{"compound": "As1 Hf3 P1 S3", "space_group": "P-6", "method": "PET-OMAD-S (machine-learned potential)", "remark": "doubtful: the cell and its end members may not have kept one structure", "energy of mixing ΔE_mix (reference states: Hf3As2S3 and Hf3P2S3, both in space group P-62m) [meV/atom]": -0.171}